DFT results

We ran DFT-r2SCAN on the titanium zinc carbide Ti2Zn2C in R-3m, #166 and found that its C11 is 230 GPa, its C12 is 80.6 GPa, its C13 is 56.6 GPa, its C33 is 187 GPa, its C44 is 25.4 GPa and its C14 is 33.2 GPa.
When K2USbO6 in Fm-3m, #225 is calculated with DFT-HSE06, the computed band gap is 3.57 eV.
We ran DFT-r2SCAN on the potassium aluminum fluoride KAlF4 in P4/mmm, #123 and found that its shear modulus is 21.9 GPa, its Young's modulus E is 59.2 GPa, its Poisson ratio is 0.35, its density is 2.92 g/cc, its bulk modulus −V(∂P/∂V) is 64.9 GPa and its A^U is 17.
When the terbium manganese germanide TbMn6Ge6 in P6/mmm, #191 is calculated with DFT-r2SCAN, the Tb 5d PDOS per atom integrated over occupied states is 2.5, the centroid of the occupied Tb 5d PDOS (EF = 0) is -3.13 eV, the Mn 3d PDOS per atom integrated over occupied states is 5.9, the centroid of the occupied Mn 3d PDOS (EF = 0) is -2.07 eV, the Ge 4s PDOS per atom integrated over occupied states is 1.4 and the centroid of the occupied Ge 4s PDOS (EF = 0) is -8.95 eV.
When Ta5Ru6Al intermetallic in Immm, #71 is calculated with DFT-r2SCAN, the mean atomic volume is 15.3 Å3/atom.
When CaPtIn3 in I4mm is calculated with DFT-r2SCAN, the resistivity–mean free path product along the worst axis is 12.7 ×10⁻¹⁶ Ω m².
We ran r2SCAN+rVV10 on Sn2GeS4 in P2_1/m, #11 and found that its germanium electric field gradient (Vzz) is -2.15 ×10²¹ V/m², its EFG asymmetry parameter η at the Ge site is 0.38, its magnitude of the Ge quadrupole coupling constant is 10.2 MHz and its highest pure quadrupole resonance frequency of germanium is 1.68 MHz.
We ran r2SCAN shifted to the HSE06 gap on Tl4Mg3SnF12 in Im-3m and found that its long-wavelength refractive index is 1.82, its electronic contribution to the dielectric constant is 3.32, its refractive index n (λ = 589 nm) is 1.87, its Abbe number Vd is 24, its direct-transition absorption onset at α = 1 × 10⁴ cm⁻¹ is 4.44 eV and its computed E_onset − Eg is 0.14 eV.
When VMnNi4 intermetallic in C2/m, #12 is calculated with DFT-r2SCAN, the C44 is 78.0 GPa, the C55 is 76.4 GPa, the C66 is 107 GPa, the C15 is 41.1 GPa, the C25 is -45.6 GPa and the C35 is 1.9 GPa.
When Sc3C2 in R-3c is calculated with DFT-r2SCAN, the Sc 3d PDOS per atom integrated over occupied states is 1.7, the C 2p PDOS per atom integrated over occupied states is 3.5 and the centroid of the occupied C 2p PDOS (EF = 0) is -2.48 eV.
We ran DFT-HSE06 on SrAg2O3 in Pmmn and found that its computed band gap is 0.00 eV.
When Tl3ScU2Se6 in C2/m is calculated with DFT-HSE06, the computed band gap is 1.33 eV.